First-principles data

LDA run on Cu2ZnGeTe4 (Ama2, no. 40) (remark: doubtful: it includes the strain energy of another functional's geometry) finished: energy of formation = -0.12 eV/atom